[transition-state theory on r2SCAN+rVV10] borophosphosilicate glass with three B and two P to 14 Si (modelled as Si28B6P4O75), reaction B-O + H2S → B-SH + H-O of one molecule with one B-O bond, at one 1.36 Å bond picked as typical, with the attacked B bonded to 3 O, and the leaving O to 1 B and 1 Si at an angle of 137° to the bond (remark: not checked against measurements; the glass is a bond-switching model; the attacked bond doesn't fully break; no tunnelling or back reaction): log10 of the pre-exponential factor in s⁻¹ at 25 °C, including the zero-point contribution = 14.1, decadic logarithm of the rate coefficient in s⁻¹ for a molecule in the site neighbouring the bond at 400 °C = -0.1, log10 of the number of reactions per bond per second at 400 °C when equilibrated with the gas at 1 bar = -9.1, log10 of the pre-exponential factor in s⁻¹ at 400 °C, including the zero-point contribution = 13.2, decadic logarithm of the rate coefficient in s⁻¹ for a molecule in the site neighbouring the bond at 900 °C = 5.3, log10 of the number of reactions per bond per second at 900 °C when equilibrated with the gas at 1 bar = -3.0
[HSE06 ΔSCF] o-phase Hf0.5Zr0.5O2(100) on an amorphous SiO2 layer, Zr atom (bonded to 6 O at 2.09 to 2.29 Å; 2.1 Å from the defect's centre; 4.1 Å into the orthorhombic Hf0.5Zr0.5O2 from the interface) at an O vacancy (charge 0; 3.0 Å into the orthorhombic Hf0.5Zr0.5O2 from the interface) in a stack (remark: atoms' shifts narrowly missed their lab check; one small model of the interface; the alloy is an ordered stand-in): Zr 3d core-level binding energy shift, referenced to the mean line inside orthorhombic Hf0.5Zr0.5O2 without the defect = -0.62 eV
[HSE06 on r2SCAN geometries] amorphous In-Ga-Zn oxide (In:Ga:Zn = 3:1:1), O atom (bonded to 2 Ga and 1 Zn at 1.84 to 1.96 Å), defect-free, quenched sample 6 (remark: such values missed their lab check; a learned potential made the glass): C_Q(¹⁷O) = 6.20 MHz
[a mean-field microkinetic model on rev-vdW-DF2 (worse than guessing on published processes)] Ir(acac)3-based thermal ALD of iridium on iridium (211) with H2 as the reactant gas, doses: 10 Pa for 2 s then 100 Pa for 10 s, with 5 s purges, acac: acetylacetonate (remark: this model missed its lab check; every site acts as a step edge in the model; the model has no sink for the precursor's carbon, so any that stays limits growth; no growth of Ir; that may be false, as this functional puts deposition too far uphill): net Ir gain per ALD cycle at a substrate temperature of 200 °C = 0.078 atoms/nm²
[HSE06] interstitial O near the interface of amorphous HfO2 on amorphous In3GaZn2O8, 4.3 Å into the amorphous In3GaZn2O8 from interface 2, bonded to 2 In + 2 Zn at charge +2, bonded to 3 In + 1 Zn at charge -2 (remark: one site in one model; the defect moves or rebonds away from this site): net spin polarization N↑ − N↓ in charge state +1 = 1 μ_B, distance from the O atom to its nearest bonded neighbor, Zn, in the +1 charge state = 1.901 angstrom, intrinsic atomic orbital (IAO) partial charge of O in charge state +1 = -1.05 e, largest Hirshfeld-projected spin on any one atom, an O atom, charge state +1 = 0.55 μ_B
[ωB97M-V/SMD//B3LYP-D4] the aqueous cleavage of the Si-H bond of SiH(CH3)2-H (a cluster model of hydrogen-rich SiC or SiCO) by F⁻, 3 further explicit waters, etchant at 1 mol/L, associative path (remark: this method missed its lab check; in ωB97M-V/SMD it lies below a neighboring minimum, so is no barrier from that side): Gibbs free energy of TS2 (Si–H bond cleavage) relative to the separated reactants at 25 °C = 92.0 kJ mol⁻¹
[HSE06] bixbyite indium(III) oxide, Mg_In–N_O center, charge +2, spin 1, on the In site with 6 O at a mean 2.19 Å, about C1 symmetry, nucleus: Mg with 5 O at 1.99 to 2.16 Å and 1 N at 2.33 Å, part of the defect, 2.33 Å from the atom with the most spin: magnesium-25 quadrupole coupling constant eQV_zz/h = 18.5 MHz, quadrupolar asymmetry parameter ηQ = 0.38, Voronoi spin population of the atom = 0.008 electrons, Ns↑ − Ns↓ in the atom's PAW sphere = -0.002 electrons, spin-up minus spin-down p occupation in the atom's PAW sphere = -0.001 electrons, d contribution to the site's PAW-sphere spin magnetisation = 0.002 electrons
[HSE06-D3(BJ)//r2SCAN+rVV10] 4H-SiC(11-20) (rest of the surface covered with H), reaction CH3Cl(g) → CH3* + Cl* (dissociative adsorption; CH3 goes to the C atom and Cl to the Si atom) at two bonded surface atoms (bare Si and bare C), cell area 1.07 nm² (remark: r2SCAN+rVV10 missed its lab check on barriers; its electronic state is in doubt): Ea (from the adsorbed state) = 0.98 eV, energy of the activated complex with the isolated reactants taken as zero = 0.19 eV, reverse activation barrier Ea,r = 3.94 eV
[transition-state theory on RPBE] one adsorbed P atom on an Ni(100) substrate (remark: the same calculation in r2SCAN+rVV10 missed its lab check on barriers): site-to-site jump frequency per path along the easiest direction at 25 °C = 5.9e-09 s⁻¹, site-to-site jump frequency per path along the easiest direction at 100 °C = 0.00010 s⁻¹, site-to-site jump frequency per path along the easiest direction at 250 °C = 6.5 s⁻¹, site-to-site jump frequency per path along the easiest direction at 400 °C = 3100 s⁻¹
[PBEsol on HSE06 geometries] tetragonal SrTiO3 (I4/mcm), vanadium (V, which isn't a vacancy) on Ti's site, charge -1, spin 1, about C1 symmetry, nucleus: V with 6 O at 1.96 to 2.03 Å, part of the defect and with the most spin (remark: not checked against measurements; some of the distortion may be the host's own): eQV_zz/h (⁵¹V) = 4.84 MHz
[r2SCAN molecular dynamics] tungsten disulfide, S recoil, 2H polytype, bonded to 3 W, 150-atom supercell at 0 K, r2SCAN+rVV10 lattice, recoil along [0.8 -1 0.2 -0.14], 60° off a bond direction, passing 1.4 Å from the S atom 2.8 Å ahead: maximum kinetic energy of any atom other than the PKA at a recoil energy of 6.91 eV = 1.0 eV, maximum kinetic energy of any atom other than the PKA at a recoil energy of 9.95 eV = 0.9 eV, maximum kinetic energy of any atom other than the PKA at a recoil energy of 11.9 eV = 1.2 eV, maximum kinetic energy of any atom other than the PKA at a recoil energy of 13.1 eV = 1.0 eV, maximum kinetic energy of any atom other than the PKA at a recoil energy of 14.3 eV = 1.2 eV
[HSE06] β-gallium(III) oxide, Li_Ga–Ti_Ga center, charge +2, spin 3/2, on the Ga site with 4 O at a mean 1.84 Å and the Ga site with 6 O at a mean 2.00 Å, about Cs symmetry, nucleus: Ga with 6 O at 1.93 to 2.06 Å, 4.4 Å from the atom with the most spin, mean of 2 alike (remark: the ground state is unsure): Voronoi spin population of the atom = -0.006 electrons, Ns↑ − Ns↓ in the atom's PAW sphere = -0.003 electrons, spin-up minus spin-down p occupation in the atom's PAW sphere = -0.006 electrons